Compound & Case & Functional & Remark & Δ$_{r}$H(298 K) [eV] \\
\hline
overall reaction MoCl$_{4}$(g) + 4 HI(g) → Mo(s) + 2 I2(g) + 4 HCl(g) & - & CCSD(T) with measured sublimation enthalpies & - & -0.22 \\
reaction Rh(EtCp)(chd)(g) + 13 NH3(g) → Rh(s) + 13 HCN(g) + 43/2 H2(g) & chd: 1,3-cyclohexadiene & ωB97M-V with measured sublimation enthalpies & this method missed its lab check & 23.43 \\
the reaction Mo(PF3)6(g) + 2 SiH4(g) → MoSi2(s) + 6 PF3(g) + 4 H2(g) & - & ωB97M-V with measured sublimation enthalpies and rev-vdW-DF2's formation energy of the solid & this method missed its lab check & 0.51 \\
reaction Ru(dmbd)(CO)3(g) + 6 (CH3)2NNH2(g) → Ru(s) + 6 CH3NCH2(g) + 6 HCN(g) + 3 CO(g) + 11 H2(g) & dmbd: 2,3-dimethylbutadiene & ωB97M-V with measured sublimation enthalpies & this method missed its lab check & 10.19 \\
reaction 6 Al(N(CH3)2)3(g) + 1/2 [ScCl3]2(g) → Al3Sc(s) + 3 AlCl(g) + 18 CH3NCH2(g) + 9 H2(g) & - & ωB97M-V with measured sublimation enthalpies and rev-vdW-DF2's formation energy of the solid & this method missed its lab check & 29.69 \\
the reaction 4 Al(C2H5)3(g) + TiCl4(g) → Ti(s) + 4 Al(C2H5)2Cl(g) + 4 C2H4(g) + 2 H2(g) & - & ωB97M-V with measured sublimation enthalpies & this method missed its lab check & 2.03 \\
reaction 1/2 [NiCl2]2(g) + H2(g) → Ni(s) + 2 HCl(g) & - & ωB97M(2) with measured sublimation enthalpies & the same calculation in ωB97M-V missed its lab check & -0.37 \\
reaction 5 Al(N(CH3)2)3(g) + TiCpCl3(g) → TiAl2(s) + 3 AlCl(g) + 15 CH3NCH2(g) + 5/2 C2H2(g) + 15/2 H2(g) & - & ωB97M(2) with measured sublimation enthalpies and rev-vdW-DF2's formation energy of the solid & the same calculation in ωB97M-V missed its lab check & 30.03 \\
reaction TaF5(g) + 5 [Al(CH3)2Cl]2(g) → Ta(s) + 5 Al(CH3)2F(g) + 5 Al(CH3)Cl2(g) + 5 CH3(g) & - & ωB97M-V with measured sublimation enthalpies & this method missed its lab check & 14.06 \\
reaction IrH(PF3)4(g) + 2 SiH2I2(g) → IrSi(s) + SiI4(g) + 4 PF3(g) + 5/2 H2(g) & - & CCSD(T) with measured sublimation enthalpies and rev-vdW-DF2's formation energy of the solid & - & 0.99 \\
reaction 2 RuCl4(g) + 7 [Al(CH3)2Cl]2(g) → Ru2Al3(s) + 11 Al(CH3)Cl2(g) + 17 CH3(g) & - & ωB97M(2) with measured sublimation enthalpies and rev-vdW-DF2's formation energy of the solid & the same calculation in ωB97M-V missed its lab check & 22.75 \\
reaction [RuCl2(CO)3]2(g) + 5/2 Si2H6(g) → Ru2Si3(s) + 2 SiCl2(g) + 6 CO(g) + 15/2 H2(g) & - & ωB97M-V with measured sublimation enthalpies and rev-vdW-DF2's formation energy of the solid & this method missed its lab check & -0.73 \\
the reaction Ni(CH2CHCH2)2(g) + SiH3N(CH3)2(g) → NiSi(s) + 2 CH3CHCH2(g) + HN(CH3)2(g) & - & CCSD(T) with measured sublimation enthalpies and rev-vdW-DF2's formation energy of the solid & - & -2.35 \\
the reaction Ta((CH3)3CN)(N(CH3)2)3(g) + 2 SiHCl3(g) → TaSi2(s) + CH3C(CH2)CH3(g) + 2 CH3NCH2(g) + 2 HCN(g) + 3/2 H2(g) + 6 HCl(g) & - & ωB97M(2) with measured sublimation enthalpies and rev-vdW-DF2's formation energy of the solid & the same calculation in ωB97M-V missed its lab check & 10.32 \\
reaction Ti(CH3CH(CH3)O)4(g) + Si2Cl6(g) + H2(g) → TiSi2(s) + 4 CH3C(CH3)O(g) + 6 HCl(g) & - & ωB97M(2) with measured sublimation enthalpies and rev-vdW-DF2's formation energy of the solid & the same calculation in ωB97M-V missed its lab check & 8.94 \\
reaction CoH(PF3)4(g) + 2 SiHCl3(g) → CoSi(s) + SiCl4(g) + 4 PF3(g) + 1/2 H2(g) + 2 HCl(g) & - & ωB97M(2) with measured sublimation enthalpies and rev-vdW-DF2's formation energy of the solid & the same calculation in ωB97M-V missed its lab check & 4.32 \\